First-principles data

When a Ga atom (bonded to 4 O; to 5 O without the defect; 3.88 Å from the defect) at interstitial H (charge +1; as a hydroxyl; nearest metals Zn at 2.3 Å, Ga at 2.4 Å, In at 2.5 Å, In at 2.8 Å and Zn at 3.0 Å) in a-InGaZnO4 obtained at a quenching rate of 3 K ps⁻¹ is calculated with HSE06 on r²SCAN geometries (remark: such values missed their lab check; a learned potential made the glass; includes a lasting rearrangement of the glass), the ⁷¹Ga quadrupolar coupling constant C_Q is 21.4 MHz. We ran HSE06 on r²SCAN geometries on a Ga atom (bonded to 4 O; 2.49 Å from the defect) at an O vacancy (charge 0; the missing O was bonded to 3 Ga; nearest metals Ga at 1.5 Å, Ga at 1.9 Å, Ga at 2.5 Å, Ga at 3.1 Å and Ga at 3.5 Å) in amorphous Ga-Zn oxide (Ga:Zn = 5:1) (remark: such values missed their lab check; a learned potential made the glass) and found that its ⁷¹Ga quadrupolar coupling constant C_Q is -26.5 MHz. When a Ga atom (bonded to 4 O; 2.73 Å from the defect) at an O vacancy holding two H (charge 0; as two H on metals; the missing O was bonded to 2 In and 1 Zn; nearest metals In at 2.1 Å, In at 2.1 Å, Zn at 2.2 Å, In at 3.2 Å and Zn at 3.2 Å) in amorphous In-Ga-Zn-O (In:Ga:Zn = 5:1:3) is calculated with r²SCAN (remark: such values missed their lab check; a learned potential made the glass), the ⁷¹Ga quadrupolar coupling constant C_Q is 14.9 MHz and the quadrupolar asymmetry is 0.47. When a Ga atom (bonded to 5 O; 3.21 Å from the defect) at an O vacancy (charge +2; the missing O was bonded to 3 Ga; nearest metals Ga at 1.8 Å, Ga at 2.2 Å, Ga at 2.4 Å, Ga at 2.4 Å and Ga at 3.2 Å) in amorphous-phase Ga2O3 is calculated with HSE06 on r²SCAN geometries (remark: such values missed their lab check; a learned potential made the glass; includes a lasting rearrangement of the glass), the ⁷¹Ga quadrupolar coupling constant C_Q is 17.7 MHz. When a Ga atom (bonded to 4 O; 2.93 Å from the defect) at an O vacancy holding two H (charge +2; as one H on metal and a hydroxyl; the missing O was bonded to 2 In and 2 Zn; nearest metals In at 2.0 Å, Zn at 2.2 Å, In at 2.4 Å, Zn at 2.7 Å and Zn at 3.1 Å) in amorphous In-Ga-Zn-O (In:Ga:Zn = 3:1:1) is calculated with HSE06 on r²SCAN geometries (remark: such values missed their lab check; a learned potential made the glass), the ⁷¹Ga quadrupolar coupling constant C_Q is 23.0 MHz. When a Ga atom (bonded to 4 O; to 5 O without the defect; 2.21 Å from the defect) at an O vacancy holding two H (charge 0; as two H on metals; the missing O was bonded to 3 Ga; nearest metals Ga at 1.6 Å, Ga at 2.2 Å, Ga at 3.1 Å, Zn at 3.2 Å and Ga at 3.3 Å) in amorphous Ga-Zn-O with Ga:Zn = 2:1 is calculated with HSE06 on r²SCAN geometries (remark: such values missed their lab check; a learned potential made the glass; the sign means little, as η is near 1), the ⁷¹Ga quadrupolar coupling constant C_Q is 14.1 MHz. When a Ga atom (bonded to 4 O; 2.48 Å from the defect) at interstitial H (charge -1; as a hydroxyl; nearest metals Zn at 2.4 Å, Zn at 2.5 Å, Ga at 2.5 Å, Ga at 2.8 Å and In at 3.2 Å) in amorphous In-Ga-Zn-O (In:Ga:Zn = 1:1:4) is calculated with LAK on r²SCAN geometries (remark: such values missed their lab check; a learned potential made the glass; it may ionize in a larger cell; metals trap two of the electrons, and in HSE06 such forms are almost never as stable as charge +1; includes a lasting rearrangement of the glass), the ⁷¹Ga quadrupolar coupling constant C_Q is 18.9 MHz. We ran r²SCAN on a Ga atom (bonded to 4 O; 3.27 Å from the defect) at interstitial H (charge -1; as H on metal; nearest metals In at 1.7 Å, Ga at 2.5 Å, Ga at 2.6 Å, Ga at 3.3 Å and Ga at 3.3 Å) in amorphous In-Ga-Zn-O (In:Ga:Zn = 2:2:1) (remark: such values missed their lab check; a learned potential made the glass; the structure isn't a minimum in HSE06; usually not the lowest form at this charge) and found that its ⁷¹Ga quadrupolar coupling constant C_Q is 12.6 MHz and its quadrupolar asymmetry is 0.79. When a Ga atom (bonded to 4 O; 2.98 Å from the defect) at interstitial H (charge -1; as H on metal; nearest metals Ga at 1.6 Å, Zn at 2.4 Å, Ga at 3.0 Å, Ga at 3.2 Å and Zn at 3.3 Å) in amorphous Ga-Zn-O with Ga:Zn = 1:1 is calculated with r²SCAN (remark: such values missed their lab check; a learned potential made the glass; usually not the lowest form at this charge), the ⁷¹Ga quadrupolar coupling constant C_Q is 20.7 MHz and the quadrupolar asymmetry is 0.32. When a Ga atom (bonded to 4 O at 1.82 to 1.88 Å) in amorphous In-Ga-Zn-O (In:Ga:Zn = 1:1:2) (undefected host, quenched structure no. 5) is calculated with HSE06 on r²SCAN geometries (remark: such values missed their lab check; a learned potential made the glass), the ⁷¹Ga quadrupolar coupling constant C_Q is -11.7 MHz. We ran HSE06 on r²SCAN geometries on a Ga atom (bonded to 4 O; 3.19 Å from the defect) at interstitial H (charge -1; as a hydroxyl; nearest metals Zn at 2.5 Å, Zn at 2.5 Å, Zn at 2.5 Å, Ga at 3.2 Å and Ga at 3.2 Å) in amorphous In-Ga-Zn-O (In:Ga:Zn = 1:2:1) (remark: such values missed their lab check; a learned potential made the glass; metals trap two of the electrons, and in HSE06 such forms are almost never as stable as charge +1; includes a lasting rearrangement of the glass) and found that its ⁷¹Ga quadrupolar coupling constant C_Q is 10.9 MHz. When a Ga atom (bonded to 4 O at 1.82 to 1.88 Å) in amorphous In-Ga-O with In:Ga = 1:5 (undefected host, quenched structure no. 2) is calculated with LAK on r²SCAN geometries (remark: such values missed their lab check; a learned potential made the glass), the ⁷¹Ga quadrupolar coupling constant C_Q is -13.3 MHz.